Relaxed structures from a DFT study of adsorbed atomic N on the (111) surface of Al (Fm-3m); unreconstructed, with the B step (close-packed, with a triangular microfacet), on the vicinal (332) surface with terraces 13.1 Å wide, one N per 8.5 Å of step

They can include metastable forms, forms that only their symmetry keeps from distorting, and reference structures, such as a clean host or a free molecule. Many lattices were held, and may come from another functional.

A slab (81 Al and 1 N atoms), relaxed in PBEsol with the first 39 atoms held:
82
Lattice="8.522 0 0 0 13.3239 0 0 0 25.1" pbc="T T F"
Al 1.42 8.479 5.483
Al 4.261 8.479 5.483
Al 7.102 8.479 5.483
Al 0 10.901 5.911
Al 2.841 10.901 5.911
Al 5.681 10.901 5.911
Al 1.42 0 6.339
Al 4.261 0 6.339
Al 7.102 0 6.339
Al 0 2.423 6.768
Al 2.841 2.423 6.768
Al 5.681 2.423 6.768
Al 1.42 4.845 7.196
Al 4.261 4.845 7.196
Al 7.102 4.845 7.196
Al 0 7.268 7.624
Al 2.841 7.268 7.624
Al 5.681 7.268 7.624
Al 1.42 9.69 8.052
Al 4.261 9.69 8.052
Al 7.102 9.69 8.052
Al 0 12.113 8.481
Al 2.841 12.113 8.481
Al 5.681 12.113 8.481
Al 1.42 1.211 8.909
Al 4.261 1.211 8.909
Al 7.102 1.211 8.909
Al 0 3.634 9.337
Al 2.841 3.634 9.337
Al 5.681 3.634 9.337
Al 1.42 6.056 9.765
Al 4.261 6.056 9.765
Al 7.102 6.056 9.765
Al 0 8.479 10.194
Al 2.841 8.479 10.194
Al 5.681 8.479 10.194
Al 1.42 10.901 10.622
Al 4.261 10.901 10.622
Al 7.102 10.901 10.622
Al 2.847 0.006 11.024
Al 8.516 0.006 11.024
Al 5.681 13.321 11.033
Al 4.256 2.435 11.438
Al 7.106 2.435 11.438
Al 1.42 2.443 11.454
Al 0.009 4.862 11.91
Al 2.831 4.862 11.91
Al 5.681 4.858 11.915
Al 1.42 7.269 12.307
Al 4.26 7.284 12.341
Al 7.103 7.284 12.341
Al 0.001 9.697 12.768
Al 2.84 9.697 12.768
Al 5.681 9.691 12.785
Al 1.42 12.123 13.118
Al 4.255 12.102 13.182
Al 7.107 12.102 13.182
Al 0.001 1.181 13.588
Al 2.839 1.181 13.588
Al 5.681 1.19 13.566
Al 1.42 3.594 14.002
Al 4.264 3.597 13.994
Al 7.099 3.597 13.994
Al 2.853 6.06 14.515
Al 5.681 6.091 14.537
Al 8.509 6.06 14.515
Al 1.42 8.381 14.859
Al 4.264 8.464 14.959
Al 7.099 8.464 14.959
Al 2.95 10.811 15.37
Al 8.412 10.811 15.37
Al 5.681 10.88 15.386
Al 4.328 0.012 15.721
Al 7.035 0.012 15.721
Al 1.42 0.061 15.799
N 1.42 11.565 16.051
Al 2.85 2.335 16.18
Al 8.512 2.335 16.18
Al 5.681 2.371 16.159
Al 1.42 4.708 16.523
Al 4.258 4.724 16.538
Al 7.104 4.724 16.538

A slab (81 Al and 1 N atoms), relaxed in PBEsol with the first 39 atoms held:
82
Lattice="8.522 0 0 0 13.3239 0 0 0 25.1" pbc="T T F"
Al 1.42 8.479 5.483
Al 4.261 8.479 5.483
Al 7.102 8.479 5.483
Al 0 10.901 5.911
Al 2.841 10.901 5.911
Al 5.681 10.901 5.911
Al 1.42 0 6.339
Al 4.261 0 6.339
Al 7.102 0 6.339
Al 0 2.423 6.768
Al 2.841 2.423 6.768
Al 5.681 2.423 6.768
Al 1.42 4.845 7.196
Al 4.261 4.845 7.196
Al 7.102 4.845 7.196
Al 0 7.268 7.624
Al 2.841 7.268 7.624
Al 5.681 7.268 7.624
Al 1.42 9.69 8.052
Al 4.261 9.69 8.052
Al 7.102 9.69 8.052
Al 0 12.113 8.481
Al 2.841 12.113 8.481
Al 5.681 12.113 8.481
Al 1.42 1.211 8.909
Al 4.261 1.211 8.909
Al 7.102 1.211 8.909
Al 0 3.634 9.337
Al 2.841 3.634 9.337
Al 5.681 3.634 9.337
Al 1.42 6.056 9.765
Al 4.261 6.056 9.765
Al 7.102 6.056 9.765
Al 0 8.479 10.194
Al 2.841 8.479 10.194
Al 5.681 8.479 10.194
Al 1.42 10.901 10.622
Al 4.261 10.901 10.622
Al 7.102 10.901 10.622
Al 0 -0.001 11.025
Al 2.842 0.004 11.041
Al 5.68 0.004 11.041
Al 1.422 2.426 11.445
Al 4.261 2.423 11.44
Al 7.1 2.426 11.445
Al 2.841 4.85 11.904
Al 5.681 4.85 11.904
Al 0 4.857 11.899
Al 1.41 7.265 12.339
Al 4.261 7.257 12.326
Al 7.112 7.265 12.339
Al 2.842 9.667 12.726
Al 5.68 9.667 12.726
Al 0 9.694 12.768
Al 4.261 12.117 13.139
Al 1.426 12.099 13.18
Al 7.096 12.099 13.18
Al 0 1.203 13.578
Al 2.833 1.185 13.599
Al 5.689 1.185 13.599
Al 1.428 3.637 13.971
Al 4.261 3.598 13.985
Al 7.094 3.637 13.971
Al 0 6.13 14.549
Al 2.844 6.091 14.532
Al 5.678 6.091 14.532
Al 1.434 8.493 14.946
Al 4.261 8.476 14.899
Al 7.088 8.493 14.946
Al 2.885 10.857 15.259
Al 5.637 10.857 15.259
Al 0 10.792 15.439
Al 4.261 13.25 15.775
Al 1.478 13.272 15.868
Al 7.044 13.272 15.868
Al 0 2.404 16.074
Al 2.837 2.309 16.155
Al 5.685 2.309 16.155
N 0 12.338 16.436
Al 1.426 4.724 16.52
Al 4.261 4.681 16.527
Al 7.096 4.724 16.52

A slab (81 Al and 1 N atoms), relaxed in PBEsol with the first 39 atoms held:
82
Lattice="8.522 0 0 0 13.3239 0 0 0 25.1" pbc="T T F"
Al 1.42 8.479 5.483
Al 4.261 8.479 5.483
Al 7.102 8.479 5.483
Al 0 10.901 5.911
Al 2.841 10.901 5.911
Al 5.681 10.901 5.911
Al 1.42 0 6.339
Al 4.261 0 6.339
Al 7.102 0 6.339
Al 0 2.423 6.768
Al 2.841 2.423 6.768
Al 5.681 2.423 6.768
Al 1.42 4.845 7.196
Al 4.261 4.845 7.196
Al 7.102 4.845 7.196
Al 0 7.268 7.624
Al 2.841 7.268 7.624
Al 5.681 7.268 7.624
Al 1.42 9.69 8.052
Al 4.261 9.69 8.052
Al 7.102 9.69 8.052
Al 0 12.113 8.481
Al 2.841 12.113 8.481
Al 5.681 12.113 8.481
Al 1.42 1.211 8.909
Al 4.261 1.211 8.909
Al 7.102 1.211 8.909
Al 0 3.634 9.337
Al 2.841 3.634 9.337
Al 5.681 3.634 9.337
Al 1.42 6.056 9.765
Al 4.261 6.056 9.765
Al 7.102 6.056 9.765
Al 0 8.479 10.194
Al 2.841 8.479 10.194
Al 5.681 8.479 10.194
Al 1.42 10.901 10.622
Al 4.261 10.901 10.622
Al 7.102 10.901 10.622
Al 0.006 0.006 11.048
Al 2.835 0.006 11.048
Al 5.681 13.313 11.05
Al 1.42 2.432 11.444
Al 4.259 2.429 11.455
Al 7.104 2.429 11.455
Al 0.01 4.862 11.915
Al 2.831 4.862 11.915
Al 5.681 4.88 11.94
Al 1.42 7.301 12.263
Al 4.269 7.277 12.318
Al 7.094 7.277 12.318
Al 5.681 9.684 12.749
Al 0.012 9.663 12.779
Al 2.829 9.663 12.779
Al 1.42 12.059 13.209
Al 4.259 12.079 13.19
Al 7.104 12.079 13.19
Al 2.843 1.16 13.61
Al 5.681 1.171 13.599
Al 8.519 1.16 13.61
Al 1.42 3.532 13.986
Al 4.265 3.583 14.014
Al 7.098 3.583 14.014
Al 2.973 6.056 14.456
Al 8.389 6.056 14.456
Al 5.681 6.102 14.619
Al 4.306 8.528 14.913
Al 7.057 8.528 14.913
Al 1.42 8.409 15.069
Al 0.009 10.828 15.379
Al 2.832 10.828 15.379
Al 5.681 10.908 15.357
N 1.42 6.528 15.48
Al 1.42 13.241 15.789
Al 4.241 13.257 15.782
Al 7.122 13.257 15.782
Al 0.029 2.319 16.185
Al 2.812 2.319 16.185
Al 5.681 2.286 16.154
Al 1.42 4.87 16.5
Al 4.286 4.619 16.568
Al 7.076 4.619 16.568

A slab (81 Al and 1 N atoms), relaxed in PBEsol with the first 39 atoms held:
82
Lattice="8.522 0 0 0 13.3239 0 0 0 25.1" pbc="T T F"
Al 1.42 8.479 5.483
Al 4.261 8.479 5.483
Al 7.102 8.479 5.483
Al 0 10.901 5.911
Al 2.841 10.901 5.911
Al 5.681 10.901 5.911
Al 1.42 0 6.339
Al 4.261 0 6.339
Al 7.102 0 6.339
Al 0 2.423 6.768
Al 2.841 2.423 6.768
Al 5.681 2.423 6.768
Al 1.42 4.845 7.196
Al 4.261 4.845 7.196
Al 7.102 4.845 7.196
Al 0 7.268 7.624
Al 2.841 7.268 7.624
Al 5.681 7.268 7.624
Al 1.42 9.69 8.052
Al 4.261 9.69 8.052
Al 7.102 9.69 8.052
Al 0 12.113 8.481
Al 2.841 12.113 8.481
Al 5.681 12.113 8.481
Al 1.42 1.211 8.909
Al 4.261 1.211 8.909
Al 7.102 1.211 8.909
Al 0 3.634 9.337
Al 2.841 3.634 9.337
Al 5.681 3.634 9.337
Al 1.42 6.056 9.765
Al 4.261 6.056 9.765
Al 7.102 6.056 9.765
Al 0 8.479 10.194
Al 2.841 8.479 10.194
Al 5.681 8.479 10.194
Al 1.42 10.901 10.622
Al 4.261 10.901 10.622
Al 7.102 10.901 10.622
Al 0 -0.001 11.048
Al 2.834 13.314 11.031
Al 5.688 13.314 11.031
Al 1.416 2.418 11.445
Al 4.261 2.418 11.419
Al 7.106 2.418 11.445
Al 0 4.872 11.891
Al 2.841 4.872 11.911
Al 5.681 4.872 11.911
Al 1.42 7.267 12.347
Al 4.261 7.262 12.336
Al 7.102 7.267 12.347
Al 0 9.672 12.749
Al 2.84 9.675 12.76
Al 5.682 9.675 12.76
Al 1.413 12.083 13.181
Al 4.261 12.08 13.178
Al 7.109 12.083 13.181
Al 2.842 1.147 13.543
Al 5.68 1.147 13.543
Al 0 1.182 13.628
Al 1.43 3.592 13.963
Al 4.261 3.616 13.954
Al 7.092 3.592 13.963
Al 0 6.106 14.534
Al 2.831 6.113 14.571
Al 5.691 6.113 14.571
Al 1.422 8.498 14.941
Al 7.1 8.498 14.941
Al 4.261 8.485 14.955
Al 0 10.865 15.36
Al 2.834 10.856 15.357
Al 5.688 10.856 15.357
Al 4.261 13.214 15.75
Al 1.409 13.263 15.788
Al 7.113 13.263 15.788
Al 2.88 2.25 16.051
Al 5.642 2.25 16.051
Al 0 2.311 16.311
Al 1.54 4.644 16.518
Al 4.261 4.616 16.531
Al 6.982 4.644 16.518
N 0 3.938 17.229

A slab (81 Al and 1 N atoms), relaxed in PBEsol with the first 39 atoms held:
82
Lattice="8.522 0 0 0 13.3239 0 0 0 25.1" pbc="T T F"
Al 1.42 8.479 5.483
Al 4.261 8.479 5.483
Al 7.102 8.479 5.483
Al 0 10.901 5.911
Al 2.841 10.901 5.911
Al 5.681 10.901 5.911
Al 1.42 0 6.339
Al 4.261 0 6.339
Al 7.102 0 6.339
Al 0 2.423 6.768
Al 2.841 2.423 6.768
Al 5.681 2.423 6.768
Al 1.42 4.845 7.196
Al 4.261 4.845 7.196
Al 7.102 4.845 7.196
Al 0 7.268 7.624
Al 2.841 7.268 7.624
Al 5.681 7.268 7.624
Al 1.42 9.69 8.052
Al 4.261 9.69 8.052
Al 7.102 9.69 8.052
Al 0 12.113 8.481
Al 2.841 12.113 8.481
Al 5.681 12.113 8.481
Al 1.42 1.211 8.909
Al 4.261 1.211 8.909
Al 7.102 1.211 8.909
Al 0 3.634 9.337
Al 2.841 3.634 9.337
Al 5.681 3.634 9.337
Al 1.42 6.056 9.765
Al 4.261 6.056 9.765
Al 7.102 6.056 9.765
Al 0 8.479 10.194
Al 2.841 8.479 10.194
Al 5.681 8.479 10.194
Al 1.42 10.901 10.622
Al 4.261 10.901 10.622
Al 7.102 10.901 10.622
Al 0 0.016 11.034
Al 2.835 0.014 11.046
Al 5.687 0.014 11.046
Al 4.261 2.432 11.439
Al 1.413 2.439 11.458
Al 7.109 2.439 11.458
Al 2.842 4.872 11.912
Al 5.68 4.872 11.912
Al 0 4.899 11.955
Al 4.261 7.286 12.329
Al 1.4 7.275 12.354
Al 7.122 7.275 12.354
Al 0 9.707 12.744
Al 2.842 9.696 12.754
Al 5.68 9.696 12.754
Al 1.422 12.106 13.176
Al 4.261 12.105 13.182
Al 7.1 12.106 13.176
Al 0 1.178 13.586
Al 2.842 1.195 13.603
Al 5.68 1.195 13.603
Al 1.43 3.619 14
Al 4.261 3.598 14.002
Al 7.092 3.619 14
Al 2.854 6.101 14.515
Al 5.668 6.101 14.515
Al 0 6.207 14.855
Al 4.261 8.513 14.939
Al 1.443 8.561 14.913
Al 7.079 8.561 14.913
Al 0 10.899 15.354
Al 2.849 10.895 15.357
Al 5.673 10.895 15.357
Al 1.423 13.258 15.765
Al 4.261 13.264 15.786
Al 7.099 13.258 15.765
Al 0 2.267 16.164
Al 2.837 2.28 16.193
Al 5.685 2.28 16.193
Al 4.261 4.694 16.522
Al 1.568 4.653 16.569
Al 6.954 4.653 16.569
N 0 5.586 16.635

A slab (81 Al and 1 N atoms), relaxed in PBEsol with the first 39 atoms held:
82
Lattice="8.522 0 0 0 13.3239 0 0 0 25.1" pbc="T T F"
Al 1.42 8.479 5.483
Al 4.261 8.479 5.483
Al 7.102 8.479 5.483
Al 0 10.901 5.911
Al 2.841 10.901 5.911
Al 5.681 10.901 5.911
Al 1.42 0 6.339
Al 4.261 0 6.339
Al 7.102 0 6.339
Al 0 2.423 6.768
Al 2.841 2.423 6.768
Al 5.681 2.423 6.768
Al 1.42 4.845 7.196
Al 4.261 4.845 7.196
Al 7.102 4.845 7.196
Al 0 7.268 7.624
Al 2.841 7.268 7.624
Al 5.681 7.268 7.624
Al 1.42 9.69 8.052
Al 4.261 9.69 8.052
Al 7.102 9.69 8.052
Al 0 12.113 8.481
Al 2.841 12.113 8.481
Al 5.681 12.113 8.481
Al 1.42 1.211 8.909
Al 4.261 1.211 8.909
Al 7.102 1.211 8.909
Al 0 3.634 9.337
Al 2.841 3.634 9.337
Al 5.681 3.634 9.337
Al 1.42 6.056 9.765
Al 4.261 6.056 9.765
Al 7.102 6.056 9.765
Al 0 8.479 10.194
Al 2.841 8.479 10.194
Al 5.681 8.479 10.194
Al 1.42 10.901 10.622
Al 4.261 10.901 10.622
Al 7.102 10.901 10.622
Al 0.003 13.315 11.042
Al 2.838 13.315 11.042
Al 5.681 13.312 11.033
Al 1.42 2.422 11.43
Al 4.259 2.419 11.433
Al 7.104 2.419 11.433
Al 0.008 4.859 11.902
Al 2.833 4.859 11.902
Al 5.681 4.861 11.912
Al 1.42 7.269 12.344
Al 4.262 7.255 12.302
Al 7.1 7.255 12.302
Al 5.681 9.696 12.722
Al 2.85 9.681 12.754
Al 8.512 9.681 12.754
Al 1.42 12.127 13.18
Al 4.252 12.106 13.184
Al 7.111 12.106 13.184
Al 2.845 1.213 13.565
Al 5.681 1.182 13.579
Al 8.518 1.213 13.565
Al 1.42 3.637 13.982
Al 4.258 3.611 13.983
Al 7.105 3.611 13.983
Al 5.681 6.073 14.521
Al 2.851 6.101 14.553
Al 8.511 6.101 14.553
Al 4.31 8.476 14.849
Al 7.053 8.476 14.849
Al 1.42 8.426 15.008
Al 5.681 10.854 15.363
Al 2.9 10.901 15.451
Al 8.463 10.901 15.451
Al 1.42 0.035 15.708
Al 4.262 13.285 15.751
Al 7.1 13.285 15.751
N 1.42 9.966 16.015
Al 2.85 2.338 16.146
Al 5.681 2.315 16.146
Al 8.513 2.338 16.146
Al 1.42 4.706 16.531
Al 4.268 4.69 16.528
Al 7.094 4.69 16.528
